Simulation summary

tetragonal CoTi₄Sb₂ (I4/mcm, tetragonal) / DFT (r2SCAN) / shear modulus G: 64 GPa / elastic modulus (E): 157 GPa
tetragonal Cu₂ThGe₂ (I4/mmm, tetragonal) / derived from the RPA on the volume (on r2SCAN's orbitals) / mass density ρ within the random phase approximation (RPA): 9.66 g/cc
trigonal RuLiK₂H₆ (P-3m1, trigonal) / DFT (r2SCAN) / average energy required to remove all H₂: 1.26 eV per molecule / maximum mass loss as H₂: 3.15 %
monoclinic SnBaS₂ (P2₁/c, monoclinic) / hybrid DFT (HSE06) / calculated E_g^dir: 2.55 eV [lab value: band gap 2.4 eV (monoclinic)]
orthorhombic Rh₂Ni₃La (Cmmm, orthorhombic) / DFT (r2SCAN) / mean atomic volume: 15.2 Å3/atom
orthorhombic Ga₃Co₂La₃ (Cmcm, orthorhombic), spin-unpolarized / DFT (r2SCAN) / calculated band gap E_g: 0.00 eV
trigonal Ti₂NH (P3m1, trigonal) / DFT (r2SCAN) / heat of formation: -1.31 eV per atom
tetragonal GaZn₂CuTe₄ (I-42m, tetragonal), (0 0 1) facet / DFT (r2SCAN) / surface energy σ: 0.46 J m⁻²
tetragonal titanium oxyfluoride (TiOF₂) (P4/mmm, tetragonal) / DFT (r2SCAN) / mean atomic volume: 14.0 Å3/atom
cubic Ir₇Sc₄Ge₆ (Im-3m, cubic), (2 1 1) facet / DFT (r2SCAN) / work function Φ: 4.25 eV
LiPrSb (P4/nmm), (111) surface / DFT (r2SCAN) / work function Φ: 3.30 eV
CaFe2O4-type calcium gallate, (1 0 1) facet / DFT (r2SCAN) / surface energy σ: 1.37 J m⁻²
pseudobrookite-type TiGa₂O₅ / DFT (r2SCAN) / ρ_calc: 5.00 g/cc / energy relative to competing phases: 43 meV/atom / cohesive energy of the solid: 5.58 eV per atom
hexagonal Ga₂Ni₃Sc (P6₃/mmc, hexagonal) / DFT (r2SCAN) / shear modulus G: 71 GPa / elastic modulus (E): 183 GPa
rock-salt strontium oxide, (1 0 0) facet / DFT (r2SCAN) / ionization potential (IP): 3.75 eV
orthorhombic In₂NiY (Cmcm, orthorhombic) / DFT (r2SCAN) / shear modulus G: 47 GPa / elastic modulus (E): 119 GPa
tetragonal In₂AsP (P-4m2, tetragonal) / GW (G0W0 from r2SCAN) / calculated band gap E_g: 0.83 eV
tetragonal Cu₅S₄ (I-42m, tetragonal) / DFT (r2SCAN) / ρ_calc: 5.03 g/cc / energy relative to competing phases: 5 meV/atom / cohesive energy of the solid: 3.75 eV per atom / N(E_F): 0.65 per eV per atom
tetragonal Cd₂TeSe (P-4m2, tetragonal) / HSE06+D3 / calculated band gap E_g: 1.42 eV
tetragonal Al₂CTe (I-42d, tetragonal), (1 0 3) facet / r2SCAN+rVV10 / surface energy σ: 1.29 J m⁻²
monoclinic Ni(NH₃)₂C₂O₄ (C2/c, monoclinic) / r2SCAN+rVV10 / heat of formation: -0.82 eV per atom
orthorhombic Ru₅Zr₂Si₃ (Cmc2₁, orthorhombic), (1 5 1) facet / DFT (r2SCAN) / surface energy σ: 2.37 J m⁻²
cubic FeMg₃O₄ (Pm-3m, cubic) / the RPA on the spins' coupling (on r2SCAN+U's orbitals) / RPA ferromagnetic stabilization energy: -75 meV per magnetic atom / J_RPA for the M–X–M superexchange path: -12.5 meV
tetragonal RuSc₂ (I4/mcm, tetragonal) / DFT (r2SCAN) / calculated band gap E_g: 0.00 eV